Computed values

crystal; system; theory; remark; result
aminated monoclinic HfO2(001) slab with 3.8 NH2 and 3.8 OH per nm², both in bridge sites; "surface N atom (bonded to 2 H and Hf, and to Sn of the adsorbate; 0.5 Å above the adsorbate-free surface's top heavy atom) beside reacted Sn(NMe2)4 (turned into C8H25N4Sn (with H from the slab, on Hf and N)), coverage 0.95 per nm²"; r2SCAN+rVV10; "the surface is metastable, as it has a lower form; other products may be lower"; "smallest bonded N–H distance 1.01 Å; N-H bond length (max) 1.02 Å; interatomic distance between bonded N and Hf atoms 2.27 Å; r(N_surf–Sn_ads) 2.22 Å"
α-cristobalite SiO2(101) with 4.9 single silanols per nm²; "N atom (in C2H9N2Si; bonded to 2 H and Si; accepting an H bond from O, donating an H bond to O) of the adsorbed product of the step O-SiH(NMe2)2* + NH3 → O-SiH(NH2)(NMe2)* + HNMe2 (earlier: SiH(NMe2)3 binds at O-H and loses NMe2 as HNMe2), coverage 0.61 per nm²"; r2SCAN+rVV10; the product may have lower forms; "smallest bonded N–H distance 1.01 Å; N-H bond length (max) 1.02 Å; interatomic distance between bonded N and Si atoms 1.73 Å; hydrogen-bond distance to the H of the donor O–H group 1.81 Å; H···O distance of the donated hydrogen bond 2.19 Å; height above the topmost non-hydrogen atom of the adsorbate-free surface 1.3 Å"